DFT results

1. CdI2-type HfSe₂, under 3 GPa pressure: HSE06+D3(BJ) calculated band gap 0.37 eV [experiment: HfSe2 (P-3m1): band gap = 1.13 eV (n-type)]
2. triclinic SnSr₄Si₂GeO₁₂ [P1, #1]: GW (G0W0 from HSE06) calculated band gap 5.83 eV
3. Sc3PtIn2 [P4/mmm]: HISS calculated band gap 0.00 eV
4. pyrite-type PtN₂: HSE06 hybrid DFT calculated band gap 2.66 eV
5. trigonal Al₃Ga₂InSb₆ [P3m1, #156], under 2 GPa pressure: r2SCAN+D3(BJ)+SOC calculated band gap 0.34 eV
6. LaYSbN2 [I4mm]: HSE06 hybrid DFT calculated band gap 0.00 eV
7. rhombohedral Sr₄N₂ClI [R3̄m, #166]: HSE06 hybrid DFT calculated band gap 2.88 eV
8. orthorhombic MoGeSi [Cmmm, #65]: DFT (PBEsol) calculated band gap 0.00 eV
9. tetragonal InMoCa₂N [P4/mmm, #123]: HSE06 hybrid DFT calculated band gap 0.00 eV
10. AlB4P5 [R3m]: HSE06 hybrid DFT (remark: doubtful) calculated band gap 0.33 eV
11. cubic RhMn₃ [Pm3̄m, #221]: GW (G0W0 from PBE) calculated band gap 0.00 eV
12. cubic GaSbO₄ [F4̄3m, #216]: optB86b-vdW calculated band gap 1.68 eV
13. tetragonal Ce₂NBi [P4/nmm, #129]: HSE06 hybrid DFT calculated band gap 0.00 eV
14. tetragonal scheelite BiVO4 [I41/a], +2% biaxial strain in the (001) plane, other dimensions held: HSE06 hybrid DFT calculated band gap 3.40 eV
15. trigonal Y₂Se₂Te [P3̄m1, #164]: DD-PBE0 calculated band gap 1.87 eV
16. orthorhombic Ga₂InSb₃ [Pmm2, #25]: HISS calculated band gap 0.73 eV
17. cubic TlMgF₃ [Pm3̄m, #221], under 8 GPa pressure: DFT-LDA calculated band gap 3.75 eV
18. tetragonal Rh₂KP₂ [I4/mmm, #139]: BEEF-vdW calculated band gap 0.00 eV
19. WIr2Cu [I4/mmm]: r2SCAN meta-GGA calculated band gap 0.00 eV
20. cubic Ra₂NaO₆Br [Fm3̄m, #225]: DFT-LDA calculated band gap 0.66 eV
21. rhombohedral ordered Ga₀.₂₅Al₀.₇₅Sb [R3m, #160]: SCAN0 calculated band gap 1.89 eV
22. monoclinic Al₂GaN₂P [Cm, #8]: HSE06 hybrid DFT calculated band gap 0.00 eV
23. GaAl2P3 [I-4m2], +2% biaxial strain in the (001) plane: DFT (PBEsol) calculated band gap 1.26 eV
24. monoclinic RbCsH₄N₂ [Pm, #6]: DFT (PBEsol) calculated band gap 1.96 eV